Calculated properties

We ran rev-vdW-DF2//r²SCAN+rVV10 on the removal of one surface atom as AgCl(g) on initially clean Ag(100) after adsorption of 3.0 Cl atoms per nm² (1.33 nm² cell) (remark: not checked against measurements; an upper bound) and found that its removal energy (at the easiest site found, with any ligands taken from the surface) is 3.12 eV.

We ran RPBE//r²SCAN+rVV10 on the removal of one surface atom as TiF(g) on initially bare TiN(100), after replacing 8.4 N per nm² by 3 F each (0.71 nm² cell) (remark: not checked against measurements; a rebuilt layer, which a real surface needn't reach; an upper bound) and found that its removal energy (at the easiest site found, with any ligands taken from the surface) is 3.72 eV.

We ran HSE06//r²SCAN+rVV10 on the removal of one surface atom as InBr3(g) on hydroxylated bixbyite In₂O₃(111) (3.4 bridging OH nm⁻²) after exchange of 3.4 OH nm⁻² for Br (1.78 nm² cell) (remark: not checked against measurements; an upper bound) and found that its removal energy (at the easiest site found, with any ligands taken from the surface) is 4.30 eV.

When the removal of one surface atom as CuF(g) on initially clean Cu(110) after adsorption of 1.4 F atoms per nm² (0.72 nm² cell) is calculated with RPBE//r²SCAN+rVV10 (remark: not checked against measurements; an upper bound), the removal energy (at the easiest site found, with any ligands taken from the surface) is 3.01 eV.

When the removal of one surface atom as PtCl(g) on initially clean Pt(111) after adsorption of 7.5 Cl atoms per nm² (0.80 nm² cell) is calculated with r²SCAN+rVV10 (remark: not checked against measurements; an upper bound), the removal energy (at the easiest site found, with any ligands taken from the surface) is 5.52 eV.

We ran r²SCAN+rVV10 on the removal of one surface atom as GeI(g) on Ge(111), with one H on each top Ge atom, after replacing 4.8 H per nm² by I (1.25 nm² cell) (remark: not checked against measurements; an upper bound) and found that its removal energy (at the easiest site found, with any ligands taken from the surface) is 4.79 eV.

We ran RPBE//r²SCAN+rVV10 on the removal of one surface atom as TiCl4(g) on initially bare rutile TiO2(110), after replacing 3.5 O per nm² by 2 Cl each (1.15 nm² cell) (remark: not checked against measurements; an upper bound; sensitive to the slab's thickness) and found that its removal energy (at the easiest site found, with any ligands taken from the surface) is -0.49 eV.

We ran rev-vdW-DF2//r²SCAN+rVV10 on the removal of one surface atom as SiI(g) on Si(111), with one H on each top Si atom, after replacing 0.9 H per nm² by I (1.15 nm² cell) (remark: not checked against measurements; an upper bound) and found that its removal energy (at the easiest site found, with any ligands taken from the surface) is 5.89 eV.

When the removal of one surface atom as AsF3(g) on GaAs(110) (initially clean) + 2.2 HF(ads) per nm² (1.35 nm² cell) is calculated with r²SCAN+rVV10 (remark: not checked against measurements; an upper bound), the removal energy (at the easiest site found, with any ligands taken from the surface) is 5.04 eV.

We ran r²SCAN+rVV10 on the removal of one surface atom as AlI3(g) on initially bare Al(111), after adsorbing 3.6 I per nm² (0.83 nm² cell) (remark: not checked against measurements; an upper bound) and found that its removal energy (at the easiest site found, with any ligands taken from the surface) is 2.09 eV.

We ran r²SCAN+rVV10 on the removal of one surface atom as IrBr3(g) on initially clean Ir(111) after adsorption of 7.9 Br atoms per nm² (0.76 nm² cell) (remark: not checked against measurements; an upper bound) and found that its removal energy (at the easiest site found, with any ligands taken from the surface) is 6.66 eV.

When the removal of one surface atom as SiO(g) on Cl/Si₀.₅Ge₀.₅(100)-(2×1) (one Cl per dimer atom) + 0.8 O(ads) per nm² (1.23 nm² cell) is calculated with RPBE//r²SCAN+rVV10 (remark: not checked against measurements; a rebuilt layer, which a real surface needn't reach; an upper bound; one random arrangement of the alloy), the removal energy (at the easiest site found, with any ligands taken from the surface) is 3.59 eV.